First-principles data

* Si, Znᵢ center, charge +1, spin 1/2, about Td symmetry, nucleus: Si with 4 Si at 2.36 Å, 7.08 Å from the atom with the most spin, mean of 4 alike: PBEsol on HSE06 geometries (remark: probably depends on the cell's size) spin density integrated over the atom's Voronoi cell 0.001 electrons
* bare (110)-oriented molybdenum surface, surface Mo atom (bonded to 10 Mo, and to 3 O of the adsorbate; 0.1 Å below the adsorbate-free surface's top heavy atom) beside intact adsorbed RuO4, coverage 0.89 per nm²: PBEsol ΔSCF on r²SCAN+rVV10 geometries (remark: its lab check passed, but had no case like this; partly dissociated, with a bond stretched by over 18%; at best metastable, as a reacted form is lower) Fermi-referenced Mo 3d5/2 XPS binding energy calibrated to a single measured peak 228.14 eV, Mo 3d5/2 core-level shift with respect to the substrate line 0.25 eV
* amorphous 1:3:2 indium-gallium-zinc oxide, O atom (bonded to 1 In, 2 Ga and 1 Zn; 2.83 Å from the defect) at an O vacancy holding one H (charge -1; as H on metal; the missing O was bonded to 3 Ga and 1 Zn; nearest metals Ga at 2.0 Å, Ga at 2.2 Å, Ga at 2.4 Å, Zn at 2.4 Å and Ga at 3.0 Å): r2SCAN (remark: not checked against measurements; a learned potential made the glass; it may ionize in a larger cell; metals trap two of the electrons, and in HSE06 such forms are almost never as stable as charge +1; includes a lasting rearrangement of the glass; without the cell's charged background, about 0.2 eV higher per unit of positive charge; with the core hole its sign may differ) O 1s binding energy shift without final-state effects, relative to the O average in the defect-free film 0.10 eV, defect-induced initial-state shift in the O 1s binding energy of the same atom -0.19 eV
* InGaZnO₄ in the amorphous state, O atom (bonded to 1 In, 1 Ga and 2 Zn; 2.71 Å from the defect) at interstitial H (charge -1; as H on metal; nearest metals Zn at 1.7 Å, In at 1.9 Å, Zn at 2.7 Å, In at 2.9 Å and Ga at 3.3 Å): LAK on r²SCAN geometries (remark: such values missed their lab check; a learned potential made the glass; usually not the lowest form at this charge; includes a lasting rearrangement of the glass) NQCC C_Q for ¹⁷O 2.07 MHz